Calculated properties

crystal & case & method & remark & result \\
\hline
gas-phase reaction MoOF4 + SiH4 → Mo(O)HF3 + SiH3F & - & CCSD(T)//PBE0-D3(BJ) & not checked against measurements & activation enthalpy at 298 K (one step, from separated reactants) 87.1 kJ/mol \\
one Co atom on free-standing pristine graphene, at 6% biaxial tension & - & r2SCAN+rVV10 & this method missed its lab check & binding energy (at its deepest site, against the free atom, positive if bound) 1.42 eV; energy relative to the free atom (at the transition state for passing through) 0.99 eV; energy relative to bulk Co (at its deepest site) 3.48 eV; energy relative to bulk Co (at the transition state for passing through) 5.89 eV \\
pristine Ru(0001) & reaction Hf(NMe2)4 → C8H23HfN4* + H* (by C-H scission; Hf(NMe2)4 = tetrakis(dimethylamido)hafnium) at a full inhibitor layer of acetylacetone (enol) (bound by Hacac → C5H7O2* + ½ H2; 2.5 per nm²), less one molecule per cell,, 10 Pa gas pressure, 1.57 nm² cell & transition-state theory on r2SCAN+rVV10 & not checked against measurements; with estimated vibrations & log10 of the prefactor of the reaction from the adsorbed state in s⁻¹ (250 °C) 8.6; log10 of the rate constant of the reaction from the adsorbed state in s⁻¹ (250 °C) 5.0 \\
low-density amorphous InGaZnO4 (5.24 g/cm³) & O atom (bonded to 2 In and 1 Zn; 3.58 Å from the defect) at an O vacancy holding one H (charge +1; as H on metal; the missing O was bonded to 2 In and 2 Zn; nearest metals In at 2.0 Å, Zn at 2.2 Å, In at 2.2 Å, Zn at 2.3 Å and Ga at 3.4 Å) & LAK on r2SCAN geometries & such values missed their lab check; a learned potential made the glass & quadrupole coupling C_Q of ¹⁷O 4.51 MHz \\
amorphous In-Ga-Zn-O (In:Ga:Zn = 4:2:3) & In atom (bonded to 6 O; 3.61 Å from the defect) at interstitial H (charge -1; as a hydroxyl; nearest metals Zn at 2.4 Å, Zn at 2.6 Å, Ga at 2.7 Å, In at 2.8 Å and In at 2.8 Å) & HSE06 on r2SCAN geometries & such values missed their lab check, which had only other elements; a learned potential made the glass; metals trap two of the electrons, and in HSE06 such forms are almost never as stable as charge +1; the sign means little, as η is near 1 & quadrupole coupling C_Q of ¹¹⁵In 193 MHz \\
vacuum-separated HfO2 (101) slab containing 8 cation planes and constructed from the non-centrosymmetric orthorhombic structure (space group Pca2_1) & polar direction [001], HCl taken up on top and bottom (3 each per 36 Å² cell), faces identified by the polarization of the freshly cut slab & r2SCAN+rVV10 & not checked against measurements; the film left that phase as it relaxed, and what it became depends on the search & excess stress per face along the cell's 5.01 Å edge (positive if tensile) -2.23 N/m; excess stress per face perpendicular to the cell's 5.01 Å edge (positive if tensile) 4.03 N/m; magnitude of the shear excess stress per face along the cell's 5.01 Å edge 0.08 N/m \\
the aqueous cleavage of the Si-N bond of Si(CH2SiH3)(OH)2-NHSiH3 (a cluster model of SiCN) by H3PO4 & 3 further explicit waters, etchant at 1 mol/L, associative path & ωB97M-V/C-PCM//B3LYP-D4 & this method missed its lab check & Gibbs energy of the reactant complex relative to the separated reactants (25 °C) 22.0 kJ/mol; Gibbs energy of the first transition state relative to the separated reactants (Si-O forms, 25 °C) 42.9 kJ/mol; Gibbs energy of the intermediate relative to the separated reactants (adduct, 25 °C) 13.5 kJ/mol; Gibbs energy of the second transition state relative to the separated reactants (Si-N breaks, 25 °C) 14.0 kJ/mol; Gibbs energy of the product complex relative to the separated reactants (25 °C) -37.8 kJ/mol \\
bare Mo(110) & reaction Ti(NMe2)4 → C8H23N4Ti* + H* (by C-H scission; Ti(NMe2)4 = tetrakis(dimethylamido)titanium), 1.12 nm² cell & r2SCAN+rVV10 & - & Bader charge of the reacting Mo atom at the transition state 0.09 e; Bader charge of the reacting C atom at the transition state 0.17 e; Bader charge of the reacting H atom at the transition state -0.18 e \\